Simulation summary

BaHfAs2O8 (C2/m) (on the lattice of BaHfP2O8) was studied in G0W0+BSE, where its ground-state direct-exciton binding energy equals 1.389 eV, its lowest bright exciton energy equals 5.852 eV and its refractive index at λ = 589 nm from the Bethe–Salpeter equation equals 1.777.

MgCd2Se3 (#164) was studied in r²SCAN, where its ρ equals 6.061 g/cm³, its ⟨dNN⟩ equals 2.797 Å, its a equals 3.974 Å, its cell length c equals 9.738 Å and its mean distance d_avg of the 6 nearest atoms from the Se site equals 2.811 Å.